We ran GAM on a neutral Co vacancy (site 1 of 3) in Ti2CoCu (P4mm) (48-atom cell) and found that its density of states N(E) averaged over approximately EF ± 0.4 eV is 0.951 states/eV per atom, its electron spin polarization in an energy window around EF is -11.66 %, its total magnetization of the cell is 7.62 Bohr magnetons and its largest atomic spin magnetic moment is 1.009 Bohr magnetons.

When IrCo₂Ni₂Al₅ (P4mm) is calculated with r²SCAN, the density of states N(E) averaged over approximately EF ± 0.4 eV is 0.325 states/eV per atom, the electron spin polarization in an energy window around EF is 18.66 % and the largest atomic spin magnetic moment is 0.832 Bohr magnetons.